| formula | symmetry | system | functional | remark | result |
|---|---|---|---|---|---|
| amorphous Ga-Zn-O with Ga:Zn = 1:1 | - | O atom (of a hydroxyl; neighbours Ga at 1.93 Å (which has 5 O), Zn at 2.05 Å (5 O); H at 0.988 Å; 0.99 Å from the defect) at interstitial H (charge -1; as a hydroxyl; nearest metals Ga at 2.4 Å, Ga at 2.5 Å, Zn at 2.5 Å, Ga at 2.7 Å and Ga at 2.9 Å) | r2SCAN ΔSCF | a learned potential made the glass; metals trap two of the electrons, and in HSE06 such forms are almost never as stable as charge +1; includes a lasting rearrangement of the glass; without the cell's charged background, about 0.2 eV higher per unit of positive charge | core-electron binding energy shift ΔCEBE of O 1s from the O mean in the defect-free film 0.99 eV |
| Al₂O₃ on the cation-terminated (001) face of In₀.₅Ga₀.₅As | - | O atom (bonded to 3 Al at 1.75 to 1.87 Å; 1.4 Å into the amorphous Al2O3 from the interface) in a stack | PBEsol ΔSCF on HSE06 geometries | atoms' shifts narrowly missed their lab check; one small model of the interface; the alloy is an ordered stand-in | O 1s core-level shift with respect to the mean binding energy in the a-Al₂O₃ interior -0.71 eV; initial-state (IS) term of the O 1s core-level shift (CLS) with the mean line inside the amorphous Al₂O₃ taken as zero -0.34 eV; O 1s final-state shift vs. the mean BE inside the a-Al₂O₃ layer -0.37 eV |
| rutile tin(IV) oxide | P4₂/mnm | complex of Al substituting for Sn and a missing O atom, charge +1, atom: O with 1 Al at 1.77 Å and 2 Sn at 2.05 Å, 1.8 Å from the defect | HSE06 ΔSCF on r2SCAN geometries | such values missed their lab check | EB(O 1s) − EB(O 1s, perfect crystal) 0.25 eV |
| amorphous In-Ga-Zn-O (In:Ga:Zn = 2:1:1) | - | O atom (neighbours Zn at 1.97 Å (which has 4 O), In at 2.13 Å (5 O), In at 2.19 Å (5 O), In at 2.22 Å (5 O)), quenched, defect-free, sample ID 1 | LAK ΔSCF on r2SCAN geometries | not checked against measurements; a learned potential made the glass | core-electron binding energy shift ΔCEBE of O 1s from the O mean in the defect-free film 0.46 eV |
| amorphous In-Ga-Zn-O (In:Ga:Zn = 2:1:2) | - | O atom (neighbours Ga at 1.80 Å (which has 4 O), In at 2.11 Å (5 O), In at 2.17 Å (5 O); 1.6 Å from the defect) at an O vacancy (charge +2; the missing O was bonded to 2 In, 1 Ga and 1 Zn; nearest metals Zn at 2.0 Å, Ga at 2.4 Å, In at 2.4 Å, In at 2.4 Å and Zn at 3.2 Å) | r2SCAN ΔSCF | not checked against measurements; a learned potential made the glass; includes a lasting rearrangement of the glass; without the cell's charged background, about 0.2 eV higher per unit of positive charge | core-electron binding energy shift ΔCEBE of O 1s from the O mean in the defect-free film 0.78 eV |
| α-cristobalite SiO2(101) with 4.9 single silanols per nm² | - | O atom (in Cl3H2HfO3Zr; bonded to H and Hf; accepting an H bond from O) of the adsorbed product of the step Hf-O-H* + ZrCl4 → Hf-O-ZrCl3* + HCl (earlier: HfCl4 binds at O-H and loses Cl as HCl, then H2O replaces the grafted group's Cl with OH, releasing HCl (three times)), coverage 0.61 per nm² | PBEsol ΔSCF on r2SCAN+rVV10 geometries | not checked against measurements; the product may have lower forms | O 1s CLS relative to O coordinated to 2 H in an isolated H₂O molecule -1.71 eV |
| amorphous In-Ga-Zn-O (In:Ga:Zn = 4:1:1) | - | O atom (of a hydroxyl; neighbours Ga at 1.96 Å (which has 4 O), In at 2.28 Å (5 O), In at 2.35 Å (5 O); H at 0.972 Å; 0.97 Å from the defect) at interstitial H (charge +1; as a hydroxyl; nearest metals Ga at 2.4 Å, In at 2.7 Å, In at 2.7 Å, Ga at 2.9 Å and Ga at 3.1 Å) | HSE06 ΔSCF on r2SCAN geometries | a learned potential made the glass; without the cell's charged background, about 0.2 eV higher per unit of positive charge | core-electron binding energy shift ΔCEBE of O 1s from the O mean in the defect-free film 2.39 eV |
| TiN(001)/a-HfO₂/TiN(001) stack with 5.2 extra O atoms per nm² | - | added O atom (bonded to 2 Hf at 1.88 to 1.95 Å with an angle of 137°; 4.3 Å into the amorphous HfO2 from the electrode's outer plane) at interstitial O (4.3 Å into the amorphous HfO2 from the electrode's outer plane) in a stack | r2SCAN ΔSCF | atoms' shifts narrowly missed their lab check; one small model of the interface; the stack has a lower, rebuilt form; includes a wider rearrangement of the stack; atoms move off their sites; the shift's zero is unsure by a few tenths of an eV | O 1s core-level shift (CLS) referenced to the average binding energy 3 to 5.5 Å from the metal in amorphous HfO₂ with the defect absent -0.49 eV |